We ran r²SCAN on the (20-1) surface of Hf2Te (C2/m) (ending in Te over Hf and Hf) and found that its surface formation energy is 1.07 J m-2.